Computed values

Within r2SCAN, interstitial H (charge -1) in amorphous In-Ga oxide (In:Ga = 1:1) (remark: not checked against measurements; a learned potential made the glass; without the cell's charged background, about 0.2 eV higher per unit of positive charge; with the core hole its sign may differ; some sites include a lasting rearrangement of the glass; most sites probably have a lower form) is found to have an average over 32 defect sites of the mean initial-state O 1s core-level binding-energy shift of O atoms within 4 Å of the defect, relative to the same atoms without the defect of -0.11 eV, an O 1s core-level shift ΔEB in the initial-state approximation, averaged over all O within 4 Å of the defect and referenced to those atoms without the defect (lowest value among 32 sites) of -0.30 eV and an O 1s core-level shift ΔEB in the initial-state approximation, averaged over all O within 4 Å of the defect and referenced to those atoms without the defect (highest value among 32 sites) of 0.16 eV.
Within r2SCAN, an O atom (bonded to 2 In and 1 Ga; 3.42 Å from the defect) at interstitial H (charge -1; as a hydroxyl; nearest metals Ga at 2.4 Å, In at 2.8 Å, In at 3.0 Å, In at 3.2 Å and Ga at 3.2 Å) in amorphous oxide with a metal composition of In:Ga:Zn = 3:2:1 (remark: not checked against measurements; a learned potential made the glass; it may ionize in a larger cell; metals trap two of the electrons, and in HSE06 such forms are almost never as stable as charge +1; includes a lasting rearrangement of the glass; without the cell's charged background, about 0.2 eV higher per unit of positive charge; with the core hole its sign may differ) is found to have an initial-state O 1s core-level binding energy shift relative to the O average in the defect-free film of -0.27 eV and an O 1s binding energy shift without final-state effects, relative to the same atom in the absence of the defect of 0.01 eV.
An O atom (bonded to 1 In and 2 Ga; 2.88 Å from the defect) at an O vacancy holding two H (charge 0; as two H on metals; the missing O was bonded to 1 In and 2 Ga; nearest metals Ga at 2.0 Å, In at 2.1 Å, Ga at 2.5 Å, In at 3.0 Å and Ga at 3.4 Å) in amorphous oxide with a metal composition of In:Ga:Zn = 2:3:1 was studied in r2SCAN (remark: not checked against measurements; a learned potential made the glass; with the core hole its sign may differ), where its initial-state O 1s core-level binding energy shift relative to the O average in the defect-free film equals 0.13 eV and its O 1s binding energy shift without final-state effects, relative to the same atom in the absence of the defect equals 0.03 eV.
An O atom (bonded to 2 In and 2 Zn; 2.50 Å from the defect) at an O vacancy with one H 4.4 Å away (charge -1; as H on metal; the missing O was bonded to 2 In and 2 Zn; the metals nearest to the vacant site are In at 1.8 Å, In at 2.0 Å, Zn at 2.2 Å, Zn at 3.2 Å and In at 3.5 Å) in a-InZnO (In:Zn = 2:1) was studied in r2SCAN (remark: not checked against measurements; a learned potential made the glass; the structure isn't a minimum in HSE06; it may ionize in a larger cell; metals trap two of the electrons, and in HSE06 such forms are almost never as stable as charge +1; without the cell's charged background, about 0.2 eV higher per unit of positive charge; with the core hole its sign may differ), where its initial-state O 1s core-level binding energy shift relative to the O average in the defect-free film equals -0.28 eV and its O 1s binding energy shift without final-state effects, relative to the same atom in the absence of the defect equals -0.23 eV.
An O atom (neighbours Ga at 1.91 Å (which has 3 O), In at 2.10 Å (5 O), In at 2.20 Å (5 O); 3.1 Å from the defect) at an O vacancy with one H 2.0 Å away (charge -1; as H on metal; the missing O was bonded to 1 In, 1 Ga and 1 Zn; the metals nearest to the vacant site are Zn at 1.6 Å, Ga at 1.7 Å, In at 2.3 Å, Zn at 3.4 Å and In at 3.4 Å) in amorphous oxide with a metal composition of In:Ga:Zn = 5:1:6 was studied in r2SCAN (remark: not checked against measurements; a learned potential made the glass; it may ionize in a larger cell; metals trap two of the electrons, and in HSE06 such forms are almost never as stable as charge +1; without the cell's charged background, about 0.2 eV higher per unit of positive charge; with the core hole its sign may differ), where its initial-state O 1s core-level binding energy shift relative to the O average in the defect-free film equals -0.52 eV and its O 1s binding energy shift without final-state effects, relative to the same atom in the absence of the defect equals -0.40 eV.
An O atom (bonded to 4 In; 3.48 Å from the defect) at interstitial H (charge +1; as a hydroxyl; nearest metals In at 2.6 Å, In at 2.7 Å, In at 2.8 Å, In at 2.9 Å and In at 3.0 Å) in a-InZnO (In:Zn = 5:1) was studied in r2SCAN (remark: not checked against measurements; a learned potential made the glass; without the cell's charged background, about 0.2 eV higher per unit of positive charge; with the core hole its sign may differ), where its initial-state O 1s core-level binding energy shift relative to the O average in the defect-free film equals 0.42 eV and its O 1s binding energy shift without final-state effects, relative to the same atom in the absence of the defect equals 0.14 eV.
Within r2SCAN, an O atom (bonded to 2 Ga; to 3 Ga without the defect; 3.10 Å from the defect) at interstitial H (charge -1; as H on metal; nearest metals Ga at 1.6 Å, Zn at 2.1 Å, Ga at 2.3 Å, Ga at 2.9 Å and Ga at 3.1 Å) in amorphous Ga-Zn oxide (Ga:Zn = 2:1) (remark: not checked against measurements; a learned potential made the glass; usually not the lowest form at this charge; includes a lasting rearrangement of the glass; without the cell's charged background, about 0.2 eV higher per unit of positive charge; with the core hole its sign may differ) is found to have an initial-state O 1s core-level binding energy shift relative to the O average in the defect-free film of -0.23 eV and an O 1s binding energy shift without final-state effects, relative to the same atom in the absence of the defect of -0.63 eV.
An O atom (bonded to 3 Ga; 2.70 Å from the defect) at interstitial H (charge -1; as a hydroxyl; nearest metals Ga at 2.5 Å, Zn at 2.5 Å, Ga at 2.5 Å, Ga at 2.5 Å and Ga at 2.7 Å) in amorphous oxide with a metal composition of In:Ga:Zn = 1:4:1 was studied in r2SCAN (remark: not checked against measurements; a learned potential made the glass; metals trap two of the electrons, and in HSE06 such forms are almost never as stable as charge +1; includes a lasting rearrangement of the glass; without the cell's charged background, about 0.2 eV higher per unit of positive charge; with the core hole its sign may differ), where its initial-state O 1s core-level binding energy shift relative to the O average in the defect-free film equals 0.21 eV and its O 1s binding energy shift without final-state effects, relative to the same atom in the absence of the defect equals -0.33 eV.
An O atom (bonded to 1 Ga and 3 Zn; 3.14 Å from the defect) at an O vacancy holding two H (charge 0; as two H on metals; the missing O was bonded to 4 Zn; nearest metals Zn at 1.8 Å, Zn at 2.1 Å, Zn at 2.4 Å, Zn at 2.8 Å and Ga at 3.4 Å) in amorphous In-Ga-Zn oxide (In:Ga:Zn = 1:3:6) was studied in r2SCAN (remark: not checked against measurements; a learned potential made the glass; with the core hole its sign may differ), where its initial-state O 1s core-level binding energy shift relative to the O average in the defect-free film equals 0.46 eV and its O 1s binding energy shift without final-state effects, relative to the same atom in the absence of the defect equals 0.09 eV.
An O atom (bonded to 3 In and 1 Ga; 2.65 Å from the defect) at interstitial H (charge -1; as H on metal; nearest metals Zn at 1.9 Å, Ga at 2.0 Å, In at 2.1 Å, In at 3.1 Å and In at 3.1 Å) in amorphous oxide with a metal composition of In:Ga:Zn = 10:1:1 was studied in r2SCAN (remark: not checked against measurements; a learned potential made the glass; usually not the lowest form at this charge; without the cell's charged background, about 0.2 eV higher per unit of positive charge; with the core hole its sign may differ), where its initial-state O 1s core-level binding energy shift relative to the O average in the defect-free film equals 0.32 eV and its O 1s binding energy shift without final-state effects, relative to the same atom in the absence of the defect equals -0.16 eV.
Within r2SCAN, an O atom (bonded to 3 In and 1 Ga; 3.87 Å from the defect) at interstitial H (charge +1; as a hydroxyl; nearest metals In at 2.6 Å, In at 2.8 Å, In at 2.8 Å, Ga at 3.3 Å and In at 3.6 Å) in a-InGaO (In:Ga = 2:1) (remark: not checked against measurements; a learned potential made the glass; without the cell's charged background, about 0.2 eV higher per unit of positive charge; with the core hole its sign may differ) is found to have an initial-state O 1s core-level binding energy shift relative to the O average in the defect-free film of -0.18 eV and an O 1s binding energy shift without final-state effects, relative to the same atom in the absence of the defect of -0.14 eV.
An O atom (bonded to 4 In; 2.64 Å from the defect) at an O vacancy (charge +2; the missing O was bonded to 3 In and 1 Zn; nearest metals In at 2.5 Å, In at 2.6 Å, Zn at 2.7 Å, In at 2.9 Å and In at 3.4 Å) in amorphous oxide with a metal composition of In:Ga:Zn = 3:1:1 was studied in r2SCAN (remark: not checked against measurements; a learned potential made the glass; without the cell's charged background, about 0.2 eV higher per unit of positive charge; with the core hole its sign may differ), where its initial-state O 1s core-level binding energy shift relative to the O average in the defect-free film equals 0.57 eV and its O 1s binding energy shift without final-state effects, relative to the same atom in the absence of the defect equals 0.41 eV.
An O atom (bonded to 2 In and 1 Ga; 2.54 Å from the defect) at an O vacancy with one H 2.4 Å away (charge -1; as H on metal; the missing O was bonded to 3 Ga; the metals nearest to the vacant site are Ga at 1.4 Å, Zn at 2.0 Å, Ga at 2.3 Å, Zn at 3.0 Å and Ga at 3.2 Å) in amorphous oxide with a metal composition of In:Ga:Zn = 1:2:1 was studied in r2SCAN (remark: not checked against measurements; a learned potential made the glass; metals trap two of the electrons, and in HSE06 such forms are almost never as stable as charge +1; without the cell's charged background, about 0.2 eV higher per unit of positive charge; with the core hole its sign may differ), where its initial-state O 1s core-level binding energy shift relative to the O average in the defect-free film equals -0.13 eV and its O 1s binding energy shift without final-state effects, relative to the same atom in the absence of the defect equals 0.12 eV.
An O atom (bonded to 3 In and 1 Zn; 3.49 Å from the defect) at an O vacancy holding one H (charge -1; as H on metal; the missing O was bonded to 1 In and 2 Ga; nearest metals Ga at 1.7 Å, Ga at 1.8 Å, In at 2.4 Å, Zn at 2.8 Å and Zn at 3.2 Å) in amorphous InGaZnO4 was studied in r2SCAN (remark: not checked against measurements; a learned potential made the glass; metals trap two of the electrons, and in HSE06 such forms are almost never as stable as charge +1; without the cell's charged background, about 0.2 eV higher per unit of positive charge; with the core hole its sign may differ), where its initial-state O 1s core-level binding energy shift relative to the O average in the defect-free film equals 0.08 eV and its O 1s binding energy shift without final-state effects, relative to the same atom in the absence of the defect equals -0.03 eV.
Within r2SCAN, an O atom (bonded to 1 In and 2 Ga; 3.71 Å from the defect) at an O vacancy holding one H (charge -1; as H on metal; the missing O was bonded to 1 In and 3 Ga; nearest metals Ga at 1.7 Å, Ga at 1.9 Å, Ga at 2.2 Å, In at 2.5 Å and Ga at 3.4 Å) in a-InGaO (In:Ga = 1:2) (remark: not checked against measurements; a learned potential made the glass; it may ionize in a larger cell; metals trap two of the electrons, and in HSE06 such forms are almost never as stable as charge +1; without the cell's charged background, about 0.2 eV higher per unit of positive charge; with the core hole its sign may differ) is found to have an initial-state O 1s core-level binding energy shift relative to the O average in the defect-free film of 0.06 eV and an O 1s binding energy shift without final-state effects, relative to the same atom in the absence of the defect of 0.09 eV.
An O atom (bonded to 1 In and 2 Ga; 2.55 Å from the defect) at interstitial H (charge -1; as H on metal; nearest metals Ga at 1.6 Å, In at 2.1 Å, Ga at 3.0 Å, Ga at 3.0 Å and Ga at 3.3 Å) in amorphous In-Ga oxide (In:Ga = 1:5) was studied in r2SCAN (remark: not checked against measurements; a learned potential made the glass; usually not the lowest form at this charge; without the cell's charged background, about 0.2 eV higher per unit of positive charge; with the core hole its sign may differ), where its initial-state O 1s core-level binding energy shift relative to the O average in the defect-free film equals -0.30 eV and its O 1s binding energy shift without final-state effects, relative to the same atom in the absence of the defect equals 0.06 eV.
Within r2SCAN, an O atom (bonded to 3 Ga; 2.53 Å from the defect) at interstitial H (charge -1; as a hydroxyl; nearest metals Ga at 2.3 Å, Ga at 2.4 Å, Ga at 2.6 Å, Ga at 2.7 Å and Zn at 3.1 Å) in a-GaZnO (Ga:Zn = 5:1) (remark: not checked against measurements; a learned potential made the glass; metals trap two of the electrons; without the cell's charged background, about 0.2 eV higher per unit of positive charge; with the core hole its sign may differ) is found to have an initial-state O 1s core-level binding energy shift relative to the O average in the defect-free film of -0.26 eV and an O 1s binding energy shift without final-state effects, relative to the same atom in the absence of the defect of -0.56 eV.
An O atom (bonded to 1 Ga and 2 Zn; 2.22 Å from the defect) at interstitial H (charge +1; as a hydroxyl; nearest metals Zn at 2.5 Å, Ga at 2.5 Å, Zn at 2.6 Å, Zn at 2.9 Å and Zn at 3.1 Å) in a-GaZnO (Ga:Zn = 1:2) was studied in r2SCAN (remark: not checked against measurements; a learned potential made the glass; without the cell's charged background, about 0.2 eV higher per unit of positive charge; with the core hole its sign may differ), where its initial-state O 1s core-level binding energy shift relative to the O average in the defect-free film equals -0.48 eV and its O 1s binding energy shift without final-state effects, relative to the same atom in the absence of the defect equals 0.27 eV.
Within r2SCAN, an O atom (bonded to 1 In and 2 Ga; 3.46 Å from the defect) at interstitial H (charge +1; as a hydroxyl; nearest metals Zn at 2.5 Å, Zn at 2.5 Å, In at 2.7 Å, In at 2.7 Å and In at 2.7 Å) in amorphous In-Ga-Zn oxide (In:Ga:Zn = 1:1:2) (remark: not checked against measurements; a learned potential made the glass; includes a lasting rearrangement of the glass; without the cell's charged background, about 0.2 eV higher per unit of positive charge; with the core hole its sign may differ) is found to have an initial-state O 1s core-level binding energy shift relative to the O average in the defect-free film of 0.05 eV and an O 1s binding energy shift without final-state effects, relative to the same atom in the absence of the defect of 0.11 eV.
Within r2SCAN, an O atom (bonded to 2 In and 1 Ga; 3.53 Å from the defect) at an O vacancy holding one H (charge -1; as H on metal; the missing O was bonded to 4 In; nearest metals In at 1.8 Å, In at 1.9 Å, In at 2.1 Å, In at 2.8 Å and Ga at 3.7 Å) in amorphous oxide with a metal composition of In:Ga:Zn = 5:1:3 (remark: not checked against measurements; a learned potential made the glass; it may ionize in a larger cell; metals trap two of the electrons, and in HSE06 such forms are almost never as stable as charge +1; without the cell's charged background, about 0.2 eV higher per unit of positive charge; with the core hole its sign may differ) is found to have an initial-state O 1s core-level binding energy shift relative to the O average in the defect-free film of -0.10 eV and an O 1s binding energy shift without final-state effects, relative to the same atom in the absence of the defect of -0.22 eV.
An O atom (bonded to 3 In and 1 Zn; to 3 In and 1 Ga without the defect; 2.68 Å from the defect) at an O vacancy holding two H (charge 0; as two H on metals; the missing O was bonded to 1 In, 2 Ga and 1 Zn; nearest metals Ga at 1.7 Å, Zn at 1.8 Å, In at 2.2 Å, Ga at 3.1 Å and In at 3.7 Å) in amorphous oxide with a metal composition of In:Ga:Zn = 2:1:1 was studied in r2SCAN (remark: not checked against measurements; a learned potential made the glass; with the core hole its sign may differ), where its initial-state O 1s core-level binding energy shift relative to the O average in the defect-free film equals -0.40 eV and its O 1s binding energy shift without final-state effects, relative to the same atom in the absence of the defect equals -0.39 eV.
Within r2SCAN, an O atom (bonded to 2 Ga and 2 Zn; 3.56 Å from the defect) at an O vacancy holding two H (charge +2; as one H on metal and a hydroxyl; the missing O was bonded to 2 Ga and 1 Zn; nearest metals Ga at 1.7 Å, Ga at 1.9 Å, Zn at 2.3 Å, Zn at 2.7 Å and Ga at 3.4 Å) in amorphous Ga-Zn oxide (Ga:Zn = 1:1) (remark: not checked against measurements; a learned potential made the glass; without the cell's charged background, about 0.2 eV higher per unit of positive charge; with the core hole its sign may differ) is found to have an initial-state O 1s core-level binding energy shift relative to the O average in the defect-free film of 0.87 eV and an O 1s binding energy shift without final-state effects, relative to the same atom in the absence of the defect of 0.16 eV.